Computed values

Compound & Symmetry & Method & Remark & net magnetic moment μ [μB per atom] \\
\hline
Au$_{2}$Cs$_{3}$Cl & Cmcm, orthorhombic & r2SCAN+rVV10 & - & 0.00 \\
K2LiNbO4 & Cmc21 & DFT (r2SCAN) & - & 0.00 \\
RuTi$_{3}$C$_{3}$ & P4/mmm, tetragonal & DFT (r2SCAN) & - & 0.00 \\
Bi$_{2}$Ac$_{2}$BaS & P$\bar{3}$m1, trigonal & optB86b-vdW & - & 0.00 \\
SnMg & P4/mmm, tetragonal & DFT-PBE & - & 0.00 \\
MnNa$_{2}$SiO$_{4}$ & Pc, monoclinic & DFT (r2SCAN) & - & 0.00 \\
DyLiNa$_{2}$Cl$_{6}$ & R3, rhombohedral & r2SCAN+rVV10 & 4f moments left out & 0.00 \\
Mn$_{2}$Na$_{3}$GeP & P4mm, tetragonal & DFT-PBE & - & 0.00 \\
RhF4 & Fdd2 & DFT (r2SCAN) & - & 0.20 \\
V$_{2}$KO$_{3}$ & Cm, monoclinic & r2SCAN+U & - & 0.00 \\
Sn$_{4}$Zr$_{5}$ & P6$_{3}$/mcm, hexagonal & DFT (r2SCAN) & - & 0.00 \\
nowackiite (Zn$_{3}$Cu$_{6}$As$_{4}$S$_{12}$) & - & DFT (r2SCAN) & - & 0.00 \\